formula; space group; case; method; result
Hf2AlN; R-3m; -; PBEsol; Debye temperature (elastic) 393.1 K
Zr2TiVC4; R3m; (11-20) surface, 7.9 Å film; LDA; work function Φ 3.90 eV
HfTiMn2Cu8Ga4; No. 139; -; r2SCAN; total magnetic moment per atom 0.53 μ_B/atom
Nb4SiBi2; -; (100)-oriented film, thickness t ≈ 10 Å (ordered-cell indices), V substitution at the outermost Nb sites; HSE06; total magnetic moment per atom 0.28 μ_B/atom
TaMo; No. 12; (010)-oriented surface, film 9.0 angstroms in thickness; PBEsol; work function Φ 4.67 eV
Ru3IrNiAl5; No. 99; -; r2SCAN; density of states N(E) averaged over approximately EF ± 0.4 eV 0.468 states/eV per atom
NpB6; No. 123; neutral missing neptunium atom, supercell of 28 atoms, under boron-rich conditions; BLYP; energy of formation -0.43 eV
Zr3In; -; (0001)-oriented film, approximately 10 Å thick; r2SCAN; work function Φ 4.08 eV